MoF6 on clean monoclinic HfO2(001) (undissociated, 0.95 molecules/nm²) was studied in r²SCAN+rVV10 (remark: partly dissociated, with a bond stretched by over 18%; the surface is metastable, as it has a lower form; at best metastable, as a reacted form is lower in r2SCAN+rVV10; a bond of the surface opens), where its shortest F-Hf bond length between adsorbate and surface equals 2.18 angstrom, its shortest Mo-O bond length between adsorbate and surface equals 1.79 angstrom and its largest change in Mo-F bond length on adsorption equals 0.377 angstrom.